Simulation summary

We ran HSE06 on a complex of As replacing N and F in an interstitial position (As<sub>N</sub>–F<sub>i</sub>) in gallium nitride (GaN) (charge 0, spin 1/2, about Cs symmetry, nucleus: Ga with 4 N at 1.97 to 2.01 Å and 1 F at 2.04 Å, 3.79 Å from the atom with the most spin, mean of 2 alike) (remark: this charge is never the stable one; the isotropic part lacks core polarization) and found that its principal ⁶⁹Ga hyperfine value (smallest in size) is -12.1 MHz, its principal ⁶⁹Ga hyperfine value (middle in size) is -13.5 MHz and its principal ⁶⁹Ga hyperfine value (largest in size) is -13.6 MHz.

We ran HSE06 on a complex of Ca replacing Ga and Sn replacing Ga (Ca<sub>Ga</sub>–Sn<sub>Ga</sub>) in monoclinic gallium(III) oxide (charge +1, spin 1/2, on the Ga site with 6 O at a mean 2.00 Å and the Ga site with 6 O at a mean 2.00 Å, about C1 symmetry, nucleus: Ga with 4 O at 1.81 to 1.90 Å, 1.9 Å from the atom with the most spin) (remark: the isotropic part lacks core polarization) and found that its principal ⁶⁹Ga hyperfine value (smallest in size) is -70.7 MHz, its principal ⁶⁹Ga hyperfine value (middle in size) is -75.4 MHz and its principal ⁶⁹Ga hyperfine value (largest in size) is -77.4 MHz.